First-principles data

When O at the Σ7 (321)[-111] symmetric tilt grain boundary in bcc Mo (area per solute atom of 0.93 nm²) is calculated with RPBE (remark: only its sign in r2SCAN was checked against measurements), the Rice-Wang change in the work of separation per solute atom (negative if embrittling) (solute at its most stable site on either fracture surface) is -1.98 eV.

When Ti at the Σ7 (321)[-111] symmetric tilt grain boundary in fcc Cu (one solute atom per 0.96 nm²) is calculated with PBEsol (remark: only its sign in r2SCAN was checked against measurements), the Rice-Wang change in the work of separation per solute atom (negative if embrittling) (solute left where the cleavage finds it) is 0.77 eV.

We ran r2SCAN on Ag impurity at the (11-21) symmetric tilt boundary with [1-100] tilt axis in hexagonal close-packed Ru (area per solute atom of 0.84 nm²) (remark: only its sign was checked against measurements; the host has moments that may be an artifact) and found that its Rice-Wang change in the work of separation per solute atom (negative if embrittling) (solute at its most stable site on either fracture surface) is -2.00 eV and its change in the work of separation per area (solute at its most stable site on either fracture surface) is -0.38 J/m².